Computed values

rev-vdW-DF2 predicts that an ordered monolayer of the carboxylic acid C9H18O2 (R-COOH → RCOO* + ½ H2, R = octyl) on bare RuAl(110) (remark: this kind of calculation missed its lab check; r2SCAN+rVV10's magnetism here may be an artefact) has a packing density with the lowest energy per molecule (out of 3.19, 3.99 and 5.32) of 5.32 molecules/nm².